First-principles data

When a 4-layer-thick WS<sub>2</sub> sheet with an AbA-BcB-CaC-AbA stacking arrangement (sites labeled bottom to top, uppercase for anions and lowercase for cations) is calculated with rev-vdW-DF2 (remark: not checked against measurements), the lattice constant (fixed at the lone layer's) is 3.170 Å, the interlayer binding energy (per interface) is 22.50 meV/Å², the electrostatic potential step (vacuum above minus below) is -183.2 mV and the out-of-plane 2D polarization (positive upward) is -1.622 pC/m.
When a WSe<sub>2</sub>(bottom)/MoSe<sub>2</sub>(middle)/WSe<sub>2</sub>(top) trilayer in AbA BaB AbA registry (registry given bottom first, anions in caps, strained to a shared lattice constant a) is calculated with rev-vdW-DF2 (remark: not checked against measurements), the lattice constant is 3.297 Å, the interlayer binding energy (per interface) is 23.05 meV/Å², the electrostatic potential step (vacuum above minus below) is 0.0 mV and the out-of-plane 2D polarization (positive upward) is 0.000 pC/m.
When an antiparallel bilayer of ZrSe2 sliding from AbC AcB to AbC BaC stacking (at +2% biaxial strain, sites lettered from the bottom, anions in capitals) is calculated with r²SCAN+rVV10 (remark: not checked against measurements), the lattice constant (fixed at the lone layer's with this strain) is 3.867 Å, the change in the electrostatic potential step (vacuum above minus below) is -96.3 mV, the switchable 2D polarization (half the magnitude of the change in the vertical dipole per area) is 0.426 pC/m, the interlayer binding energy is 15.74 meV/Å², the sliding barrier is 13.54 meV per unit cell and the sliding barrier per area is 1.046 meV/Å².
When an antiparallel bilayer van der Waals heterostructure of SnS<sub>2</sub> on ZrS<sub>2</sub> switching from the AbC AcB to the AbC BaC state by sliding (registry given bottom first, anions in caps, strained to a shared lattice constant a) is calculated with optB86b-vdW (remark: not checked against measurements), the lattice constant is 3.662 Å, the change in the electrostatic potential step (vacuum above minus below) is -79.8 mV and the switchable 2D polarization (half the magnitude of the change in the vertical dipole per area) is 0.353 pC/m.
We ran LDA on a 5-layer stack of WSe2 in AbA BcB AbA BcB CaC stacking (sites labeled bottom to top, uppercase for anions and lowercase for cations) (remark: not checked against measurements) and found that its lattice constant (fixed at the lone layer's) is 3.252 Å, its electrostatic potential step (vacuum above minus below) is -133.3 mV and its out-of-plane 2D polarization (positive upward) is -1.180 pC/m.
When a bilayer of α-In2Se3 (fourfold side down) sliding from AbBcA BcCaB to AbBcA CaAbC stacking (sites labeled bottom to top, uppercase for anions and lowercase for cations) is calculated with rev-vdW-DF2 (remark: not checked against measurements; a layer's own planes slip at some shifts, so it may keep its form only by symmetry), the lattice constant (fixed at the lone layer's) is 4.057 Å.
We ran LDA on an antiparallel bilayer of WS2 on MoS2 sliding from AbA BaB to AbA CbC stacking (registry given bottom first, anions in caps, strained to a shared lattice constant a) (remark: not checked against measurements) and found that its lattice constant is 3.126 Å, its change in the electrostatic potential step (vacuum above minus below) is -2.7 mV, its switchable 2D polarization (half the magnitude of the change in the vertical dipole per area) is 0.012 pC/m, its sliding barrier (out of AbA BaB stacking) is 31.06 meV per unit cell, its sliding barrier per area (out of AbA BaB stacking) is 3.671 meV/Å² and its sliding barrier (out of AbA CbC stacking) is 3.50 meV per unit cell.
When a 5-layer stack of GaS in AbbA BccB CaaC AbbA BccB stacking (sites labeled bottom to top, uppercase for anions and lowercase for cations) is calculated with r²SCAN+rVV10, the lattice constant (fixed at the lone layer's) is 3.576 Å.
When an antiparallel bilayer of ZrS2 on GaSe sliding from AbbA BaC to AbbA CbA stacking (registry given bottom first, anions in caps, strained to a shared lattice constant a) is calculated with LDA (remark: not checked against measurements), the lattice constant is 3.658 Å, the change in the electrostatic potential step (vacuum above minus below) is -14.7 mV, the switchable 2D polarization (half the magnitude of the change in the vertical dipole per area) is 0.065 pC/m, the sliding barrier (out of AbbA CbA stacking) is 26.85 meV per unit cell, the sliding barrier per area (out of AbbA CbA stacking) is 2.317 meV/Å² and the sliding barrier (out of AbbA BaC stacking) is 4.77 meV per unit cell.
When a 5-layer stack of MoS2 in AbA BcB AbA BaB AcA stacking (sites lettered from the bottom, anions in capitals) is calculated with r²SCAN+rVV10, the lattice constant (fixed at the lone layer's) is 3.171 Å.
When a parallel bilayer of BN sliding from Ab Bc to Ab Ca stacking (under a vertical pressure of 4 GPa, sites lettered from the bottom, anions in capitals) is calculated with rev-vdW-DF2 (remark: not checked against measurements), the lattice constant (fixed at the lone layer's) is 2.509 Å, the change in the electrostatic potential step (vacuum above minus below) is -487.3 mV, the switchable 2D polarization (half the magnitude of the change in the vertical dipole per area) is 2.157 pC/m, the 2D elastic constant C11 of one layer is 290.0 N/m and the 2D elastic constant C12 of one layer is 63.8 N/m.
When a bilayer of α-In2Se3-type Ga2Se3 (fourfold side up) on α-In2Se3-type Ga2Se3 (fourfold side down) sliding from AbBcA BcAaB to AbBcA CaBbC stacking (sites labeled bottom to top, uppercase for anions and lowercase for cations) is calculated with r²SCAN+rVV10 (remark: not checked against measurements), the lattice constant (fixed at the lone layer's) is 3.776 Å, the magnitude of the electrostatic potential step across a lone α-In2Se3-type Ga2Se3 layer on this lattice is 1.285 V and the interlayer binding energy (in AbBcA BcAaB stacking) is 16.99 meV/Å².
We ran LDA on parallel-stacked bilayer H-MoTe<sub>2</sub> sliding from AbA BcB to AbA CaC (biaxially strained by -2%, stacking written from the bottom layer up, anion sites capitalized) (remark: not checked against measurements) and found that its lattice constant (fixed at the lone layer's with this strain) is 3.395 Å, its change in the electrostatic potential step (vacuum above minus below) is 110.3 mV, its switchable 2D polarization (half the magnitude of the change in the vertical dipole per area) is 0.488 pC/m, its sliding barrier is 23.00 meV per unit cell, its sliding barrier per area is 2.304 meV/Å² and its peak interlayer shear stress is 602 MPa.
We ran rev-vdW-DF2 on a 3-layer stack of InSe in AbbA BccB CbbC stacking (sites labeled bottom to top, uppercase for anions and lowercase for cations) (remark: not checked against measurements) and found that its lattice constant (fixed at the lone layer's) is 4.035 Å, its interlayer binding energy (per interface) is 15.69 meV/Å², its electrostatic potential step (vacuum above minus below) is -8.7 mV and its out-of-plane 2D polarization (positive upward) is -0.077 pC/m.
We ran rev-vdW-DF2 on a bilayer of H-MoSTe (S-Mo-Te from the bottom) on MoSe2 sliding from AbA BcB to AbA CaC stacking (registry given bottom first, anions in caps, strained to a shared lattice constant a) (remark: not checked against measurements) and found that its lattice constant is 3.317 Å, its change in the electrostatic potential step (vacuum above minus below) is 152.4 mV and its switchable 2D polarization (half the magnitude of the change in the vertical dipole per area) is 0.675 pC/m.
We ran LDA on a bilayer of WSSe (S-W-Se from the bottom) sliding from AbA BaB to AbA CbC stacking (sites labeled bottom to top, uppercase for anions and lowercase for cations) (remark: not checked against measurements) and found that its lattice constant (fixed at the lone layer's) is 3.191 Å, its change in the electrostatic potential step (vacuum above minus below) is -14.4 mV, its switchable 2D polarization (half the magnitude of the change in the vertical dipole per area) is 0.064 pC/m, its sliding barrier (out of AbA BaB stacking) is 35.05 meV per unit cell, its sliding barrier per area (out of AbA BaB stacking) is 3.975 meV/Å² and its sliding barrier (out of AbA CbC stacking) is 2.19 meV per unit cell.
We ran r²SCAN+rVV10 on an antiparallel bilayer of HfSe2 sliding from AbC AcB to AbC BaC stacking (sites lettered from the bottom, anions in capitals) and found that its lattice constant (fixed at the lone layer's) is 3.748 Å.
We ran optB86b-vdW on bilayer SnS<sub>2</sub> in antiparallel alignment as it slides from the AbC AcB to the AbC BaC configuration (biaxially strained by -4%, stacking written from the bottom layer up, anion sites capitalized) (remark: not checked against measurements) and found that its lattice constant (fixed at the lone layer's with this strain) is 3.523 Å, its change in the electrostatic potential step (vacuum above minus below) is -8.6 mV, its switchable 2D polarization (half the magnitude of the change in the vertical dipole per area) is 0.038 pC/m, its 2D elastic constant C11 of one layer is 98.5 N/m and its 2D elastic constant C12 of one layer is 28.7 N/m.
When an antiparallel bilayer of PtS2 sliding from AbC AcB to AbC BaC stacking (at -2% biaxial strain, sites lettered from the bottom, anions in capitals) is calculated with r²SCAN+rVV10 (remark: not checked against measurements), the lattice constant (fixed at the lone layer's with this strain) is 3.457 Å, the change in the electrostatic potential step (vacuum above minus below) is -176.0 mV, the switchable 2D polarization (half the magnitude of the change in the vertical dipole per area) is 0.779 pC/m, the interlayer binding energy is 19.38 meV/Å², the sliding barrier is 19.35 meV per unit cell and the sliding barrier per area is 1.870 meV/Å².
We ran rev-vdW-DF2 on a stack of α-In2Se3-type In2S3 (fourfold side down), α-In2Se3-type In2S3 (fourfold side down) and α-In2Se3-type In2S3 (fourfold side up) (bottom to top) in AbBcA BcCaB CbAaC stacking (sites lettered from the bottom, anions in capitals) (remark: not checked against measurements) and found that its lattice constant (fixed at the lone layer's) is 3.891 Å.
We ran r²SCAN+rVV10 on AbA BcB CaC AbA BcB CaC AbA BcB-stacked 8-layer MoSe<sub>2</sub> (sites labeled bottom to top, uppercase for anions and lowercase for cations) and found that its lattice constant (fixed at the lone layer's) is 3.302 Å, its electrostatic potential step (vacuum above minus below) is -347.4 mV and its out-of-plane 2D polarization (positive upward) is -3.076 pC/m.
When bilayer SnSe<sub>2</sub> in antiparallel alignment as it slides from the AbC AcB to the AbC BaC configuration (biaxially strained by +4%, stacking written from the bottom layer up, anion sites capitalized) is calculated with optB86b-vdW (remark: not checked against measurements), the lattice constant (fixed at the lone layer's with this strain) is 3.984 Å, the change in the electrostatic potential step (vacuum above minus below) is -86.8 mV, the switchable 2D polarization (half the magnitude of the change in the vertical dipole per area) is 0.384 pC/m, the 2D elastic constant C11 of one layer is 44.1 N/m and the 2D elastic constant C12 of one layer is 8.5 N/m.
We ran PBEsol on single-layer Ga<sub>2</sub>S<sub>3</sub> with an α-In<sub>2</sub>Se<sub>3</sub>-type structure (biaxial strain of -2%, optimized from a polar starting geometry, lower metal four-coordinate and upper metal six-coordinate) (remark: not checked against measurements) and found that its lattice constant is 3.515 Å, its thickness between its outer atomic planes is 5.99 Å, its height of the middle anion above the metals' mean is 0.327 Å, its out-of-plane 2D polarization (positive upward) is -13.47 pC/m, its electrostatic potential step (vacuum above minus below) is -1.521 V and its mean in-plane 2D stress (positive if tensile) is -3.22 N/m.
When a bilayer of H-WSTe (S-W-Te from the bottom) on MoSe2 sliding from AbA BaB to AbA CbC stacking (sites lettered from the bottom, anions in capitals, strained to a common lattice) is calculated with LDA (remark: not checked against measurements), the lattice constant is 3.272 Å, the change in the electrostatic potential step (vacuum above minus below) is -43.0 mV, the switchable 2D polarization (half the magnitude of the change in the vertical dipole per area) is 0.190 pC/m, the sliding barrier (out of AbA BaB stacking) is 26.01 meV per unit cell, the sliding barrier per area (out of AbA BaB stacking) is 2.806 meV/Å² and the sliding barrier (out of AbA CbC stacking) is 8.27 meV per unit cell.